Calculated properties

At the DFT (PBEsol) level, Cl substituting for Te in a sheet of Sc2PTe2 (7.14% Cl) shows an E_vac − E_F of 5.30 eV.